First-principles data

GdFeO3-type BaZrS3, geometry: r2SCAN-rVV10 by r2SCAN+rVV10 with independent particles and HSE06's gap → electronic dielectric constant 7.83
scheelite-type PbMoO4 by PBE+D3 (remark: D3 may have made this false) → electronic dielectric constant 5.22